Computed values

| Formula | Case | Functional | Remark | Result |
|---|---|---|---|---|
| Zn and Ta co-doped wurtzite AlN (33.3% and 16.7% of cation sites, respectively) | stress-free, one quasi-random Al24Zn16Ta8N48 cell, single domain | GGA-PBEsol | not checked against measurements; linear only in small strains | piezoelectric coefficient e33 2.30 C m⁻²; piezoelectric coefficient e31 -0.25 C m⁻²; piezoelectric coefficient e15 -0.23 C m⁻²; effective e31 of a clamped film -1.50 C m⁻² |
| polar orthorhombic (Pca21) ZrO2 with N on 3.12% of the anion sites and compensating vacancies on 1.56% of the O sites | (001) film at 0% biaxial strain, Zr32O61N2 cell, single domain, axis 1 the long one and 3 along the polarization as counted from fluorite | DFT-LDA | not checked against measurements | piezoelectric coefficient e33 -1.39 C m⁻²; piezoelectric coefficient e31 -0.87 C m⁻²; piezoelectric coefficient e32 -1.50 C m⁻²; piezoelectric coefficient e15 -0.11 C m⁻²; piezoelectric coefficient e24 0.75 C m⁻² |
| ZrO2:Si (Pca2₁, Si on 6.25% of cation sites) | (111) film at -1% biaxial strain, one quasi-random Zr30Si2O64 cell, single domain, axis 1 the long one and 3 along the polarization as counted from fluorite | r²SCAN | not checked against measurements; the polar phase is strongly distorted | piezoelectric coefficient e33 -1.75 C m⁻²; piezoelectric coefficient e31 -1.67 C m⁻²; piezoelectric coefficient e32 -1.82 C m⁻²; piezoelectric coefficient e15 -0.26 C m⁻²; piezoelectric coefficient e24 0.88 C m⁻² |
| polar orthorhombic (Pca21) HfO2 | (111) film at +1% biaxial strain, single domain, axis 1 the long one and 3 along the polarization as counted from fluorite | r²SCAN | not checked against measurements | piezoelectric coefficient e33 -1.27 C m⁻²; piezoelectric coefficient e31 -2.24 C m⁻²; piezoelectric coefficient e32 -1.53 C m⁻²; piezoelectric coefficient e15 -0.39 C m⁻²; piezoelectric coefficient e24 0.61 C m⁻² |
| polar orthorhombic (Pca21) ZrO2 | (101) film at 0% biaxial strain, single domain, axis 1 the long one and 3 along the polarization as counted from fluorite | r²SCAN | not checked against measurements | piezoelectric coefficient e33 -1.49 C m⁻²; piezoelectric coefficient e31 -1.94 C m⁻²; piezoelectric coefficient e32 -1.91 C m⁻²; piezoelectric coefficient e15 -0.31 C m⁻²; piezoelectric coefficient e24 0.74 C m⁻² |
| Mg and Si co-doped wurtzite AlN (8.33% and 8.33% of cation sites, respectively) | (0001) film at 0% biaxial strain, one quasi-random Al40Mg4Si4N48 cell, single domain | GGA-PBEsol | not checked against measurements | piezoelectric coefficient e33 1.57 C m⁻²; piezoelectric coefficient e31 -0.63 C m⁻²; piezoelectric coefficient e15 -0.35 C m⁻²; effective e31 of a clamped film -1.12 C m⁻² |
| wurtzite AlN with Y on 25% of the cation sites | stress-free, one quasi-random Al36Y12N48 cell, single domain | GGA-PBEsol | not checked against measurements | piezoelectric coefficient e33 2.05 C m⁻²; piezoelectric coefficient e31 -0.79 C m⁻²; piezoelectric coefficient e15 -0.42 C m⁻²; effective e31 of a clamped film -1.80 C m⁻² |
| wurtzite GaN with Sb on 4.17% of the cation sites | stress-free, one quasi-random Ga46Sb2N48 cell, single domain | r2SCAN+rVV10 | not checked against measurements; functionals disagree widely | piezoelectric coefficient e33 0.30 C m⁻² |
| lutetium-doped wurtzite GaN (16.7% of cation sites) | (0001) film at -3% biaxial strain, one quasi-random Ga40Lu8N48 cell, single domain | r2SCAN+rVV10 | not checked against measurements | piezoelectric coefficient e33 0.60 C m⁻²; piezoelectric coefficient e31 -0.65 C m⁻²; piezoelectric coefficient e15 -0.50 C m⁻²; effective e31 of a clamped film -0.87 C m⁻² |
| Sr and Ti co-doped wurtzite AlN (4.17% and 4.17% of cation sites, respectively) | stress-free, one quasi-random Al44Sr2Ti2N48 cell, single domain | DFT-LDA | not checked against measurements | piezoelectric coefficient e33 1.78 C m⁻²; piezoelectric coefficient e31 -0.59 C m⁻²; piezoelectric coefficient e15 -0.38 C m⁻²; effective e31 of a clamped film -1.24 C m⁻² |
| lutetium-doped wurtzite AlN (41.7% of cation sites) | stress-free, one quasi-random Al28Lu20N48 cell, single domain | DFT-LDA | not checked against measurements | piezoelectric coefficient e33 2.49 C m⁻²; piezoelectric coefficient e31 -0.76 C m⁻²; piezoelectric coefficient e15 -0.30 C m⁻²; effective e31 of a clamped film -2.56 C m⁻² |
| yttrium-doped wurtzite Al0.75Sc0.25N (4.17% of cation sites) | stress-free, one quasi-random Al34Sc12Y2N48 cell, single domain | DFT-LDA | not checked against measurements | piezoelectric coefficient e33 2.50 C m⁻²; piezoelectric coefficient e31 -0.79 C m⁻²; piezoelectric coefficient e15 -0.32 C m⁻²; effective e31 of a clamped film -2.31 C m⁻² |
| Hf0.5Zr0.5O2:Ti (Pca2₁, Ti on 6.25% of cation sites) | stress-free, one quasi-random Hf15Zr15Ti2O64 cell, single domain, axis 1 the long one and 3 along the polarization as counted from fluorite | GGA-PBEsol | not checked against measurements | piezoelectric coefficient e33 -1.67 C m⁻²; piezoelectric coefficient e31 -2.27 C m⁻²; piezoelectric coefficient e32 -1.94 C m⁻²; piezoelectric coefficient e15 -0.42 C m⁻²; piezoelectric coefficient e24 0.73 C m⁻² |
| wurtzite ZnO with Mg on 33.3% of the cation sites | (0001) film at 0% biaxial strain, one quasi-random Zn32Mg16O48 cell, single domain | DFT-LDA | not checked against measurements | piezoelectric coefficient e33 1.45 C m⁻²; piezoelectric coefficient e31 -0.67 C m⁻²; piezoelectric coefficient e15 -0.50 C m⁻²; effective e31 of a clamped film -1.48 C m⁻² |
| Zn and Si co-doped wurtzite GaN (12.5% and 12.5% of cation sites, respectively) | stress-free, one quasi-random Ga36Zn6Si6N48 cell, single domain | DFT-LDA | not checked against measurements | piezoelectric coefficient e33 0.78 C m⁻²; piezoelectric coefficient e31 -0.47 C m⁻²; piezoelectric coefficient e15 -0.32 C m⁻²; effective e31 of a clamped film -0.67 C m⁻² |
| ZrO2 (polar orthorhombic Pca2₁) doped with Lu on 6.25% of the cation sublattice and charge-balanced by vacancies on 1.56% of O sites | (001) film at 0% biaxial strain, one quasi-random Zr30Lu2O63 cell, single domain, axis 1 the long one and 3 along the polarization as counted from fluorite | r²SCAN | not checked against measurements | piezoelectric coefficient e33 -1.24 C m⁻²; piezoelectric coefficient e31 -1.50 C m⁻²; piezoelectric coefficient e32 -1.67 C m⁻²; piezoelectric coefficient e15 -0.23 C m⁻²; piezoelectric coefficient e24 0.71 C m⁻² |